{"compound": "a Ge dangling bond (backed by two Ge and one Si) near the interface of SiO2 on relaxed Si0.25Ge0.75(001)", "system": "0.5 Å into the Si0.25Ge0.75 from interface 2, total charge 0, reaction: Ge• + H2O → Ge-OH + H", "method": "r2SCAN+rVV10", "remark": "one path at one site in one model; the released atom ends up bonded, not free; an end point may not be fully relaxed; the path dips below its end; not checked against measurements", "reaction energy [eV]": 1.55}
{"compound": "near-interface Si dangling bond with one Ge and two Si back-bonds under HfO2/SiO2 on Si-strained Si0.75Ge0.25(001)", "system": "0.4 Å into the Si0.75Ge0.25 from interface 1, the upper (001) face of Si0.75Ge0.25 against SiO2, total charge 0, reaction: Si-H + H2O → Si-OH + H2", "method": "HSE06", "remark": "one path at one site in one model; the molecule starts bonded to another atom; the products have a lower arrangement; not checked against measurements", "reaction energy [eV]": 1.56}
{"compound": "regular Hf-O bond near the o-Hf0.5Zr0.5O2(100)/a-Al2O3 interface", "system": "0.0 Å into the amorphous Al2O3 from interface 1, total charge 0, reaction: among the atoms of Hf-O + H2, a step that breaks Hf-O and H-H and forms Zr-H, Al-H and O-H", "method": "r2SCAN+rVV10", "remark": "one path at one site in one model; not checked against measurements", "reaction energy [eV]": 0.66}
{"compound": "intact Al–O bond close to the Al2O3/InAs(001) interface with In termination", "system": "2.4 Å into the amorphous Al2O3 from interface 1, the upper cation-terminated (001) face of InAs against Al2O3, total charge 0, reaction: among the atoms of Al-O + H2, a step that breaks O-Al, O-Al, Al-O, Al-O, Al-O, Al-O and H-H and forms In-H, Al-O, Al-O, O-Al and O-H", "method": "HSE06", "remark": "one path at one site in one model; an end point may not be fully relaxed; not checked against measurements", "reaction energy [eV]": 0.07}
{"compound": "threefold-coordinated Si atom with one dangling bond and three Si neighbours, near the interface between HfSiO4 and Si(001)", "system": "0.5 Å into the Si from interface 2, the lower (001) face of Si against HfSiO4, total charge 0, reaction: Si-Cl + H2O → Si-OH + HCl", "method": "HSE06", "remark": "one path at one site in one model; not checked against measurements", "reaction energy [eV]": 1.32}
{"compound": "two-Al-backed O dangling-bond trap near the amorphous Al2O3/single-layer MoS2 interface", "system": "1.6 Å into the amorphous Al2O3 from interface 1, total charge 0, reaction: O-H + H′2 → O-H′ + HH′", "method": "RPBE", "remark": "one path at one site in one model; an end point may not be fully relaxed; the path dips below its start; not checked against measurements", "reaction energy [eV]": 0.01}
{"compound": "a Si dangling bond (backed by two Si and one O) near the interface of Al2O3 on Si(001)", "system": "0.6 Å into the Si from interface 2, the lower (001) face of Si against Al2O3, total charge 0, reaction: Si• + HCl → Si-Cl + H", "method": "r2SCAN", "remark": "one path at one site in one model; the released atom ends up bonded, not free; an end point may not be fully relaxed; the path dips below its start; the path dips below its end; not checked against measurements", "reaction energy [eV]": -1.21}
{"compound": "a Si dangling bond (backed by two N and one O) near the interface of Si2N2O on Si(001)", "system": "3.4 Å into the amorphous Si2N2O from interface 2, total charge 0, reaction: Si• + HF → Si-F + H", "method": "LC-ωPBE", "remark": "one path at one site in one model; the released atom ends up bonded, not free; an end point may not be fully relaxed; the path dips below its start; the reactants have a lower arrangement; not checked against measurements", "reaction energy [eV]": -1.10}
{"compound": "a Si dangling bond (backed by two Si and one O) near the interface of SiO2 on Si(001) (model 3)", "system": "0.7 Å into the Si from interface 2, total charge -1, reaction: Si-H + H in a bond of the channel → bare Si + H2", "method": "HISS", "remark": "one path at one site in one model; the bonds that change differ from those named; the products have a lower arrangement; the same calculation in HSE06 missed its lab check", "reaction energy [eV]": 0.96}
{"compound": "O vacancy close to the SiO2/Al0.25Ga0.75N interface for the two polar orientations of Al0.25Ga0.75N", "system": "5.9 Å into the amorphous SiO2 from interface 1, the metal face, (0001), of Al0.25Ga0.75N against SiO2, total charge +1, reaction: among the atoms of Si-H-Si, a step that breaks O-Si and Si-H and forms Ga-O and O-H", "method": "r2SCAN", "remark": "one path at one site in one model; may include a change elsewhere in the stack; not checked against measurements", "reaction energy [eV]": 3.21}
{"compound": "V_O near the interfaces of SiO2 on the two polar faces of 4H-SiC", "system": "1.2 Å into the amorphous SiO2 from interface 2, the C face, (000-1), of 4H-SiC against SiO2, total charge 0, reaction: Si-Si + H2O → Si-OH + H-Si", "method": "RPBE", "remark": "one path at one site in one model; not checked against measurements", "reaction energy [eV]": -1.42}
{"compound": "O vacancy near the interface of m-HfO2(001) on a-SiO2", "system": "2.2 Å into the amorphous SiO2 from interface 1, total charge 0, reaction: among the atoms of Si-Si + NH3, a step that breaks Si-Si and N-H and forms Hf-O, Hf-N, Hf-O, Si-O and Si-H", "method": "r2SCAN", "remark": "one path at one site in one model; not checked against measurements", "reaction energy [eV]": -2.27}
{"compound": "Ge_2O≡Ge dangling bond near the Ge(001)/HfO2 interface", "system": "0.4 Å into the Ge from interface 2, the lower (001) face of Ge against HfO2, total charge 0, reaction: Ge-H + H2O → Ge-OH + H2", "method": "r2SCAN+rVV10", "remark": "one path at one site in one model; an end point may not be fully relaxed; may include a change elsewhere in the stack; the path dips below its start; not checked against measurements", "reaction energy [eV]": -0.22}
{"compound": "O vacancy close to the GaN(1-100)/SiO2 interface", "system": "0.7 Å into the amorphous SiO2 from interface 1, total charge 0, reaction: the O vacancy + H2 → 2 H on its cations", "method": "HISS", "remark": "one path at one site in one model; an end point may not be fully relaxed; the path dips below its start; the end differs between HSE06 and r2SCAN; not checked against measurements", "reaction energy [eV]": 0.66}
{"compound": "GeO2/Ge(001) interface with a nearby oxygen vacancy", "system": "0.6 Å into the amorphous GeO2 from interface 1, total charge 0, reaction: among the atoms of Ge-Ge + HCl, a step that breaks Ge-Ge and O-H and forms Ge-Cl, Ge-O, Ge-H and Ge-O", "method": "RPBE", "remark": "one path at one site in one model; may include a change elsewhere in the stack; not checked against measurements", "reaction energy [eV]": -1.39}
{"compound": "As dangling bond with mixed Al/Ga/In back bonds (one of each) near the As-terminated In0.5Ga0.5As(001)/Al2O3 interface", "system": "1.0 Å into the In0.5Ga0.5As from interface 2, the lower As-terminated (001) face of In0.5Ga0.5As against Al2O3, total charge 0, reaction: As-H + HCl → As-Cl + H2", "method": "HISS", "remark": "one path at one site in one model; an end point may not be fully relaxed; the path dips below its end; not checked against measurements", "reaction energy [eV]": -0.63}
{"compound": "O vacancy near the SiO2/Si0.5Ge0.5(001) interface, with Si0.5Ge0.5 strained to Si", "system": "2.0 Å into the amorphous SiO2 from interface 1, total charge +1, reaction: among the atoms of Si-H-Si, a step that breaks Si-H and forms Si-Si and O-H", "method": "HISS", "remark": "one path at one site in one model; the products have a lower arrangement; not checked against measurements", "reaction energy [eV]": 1.13}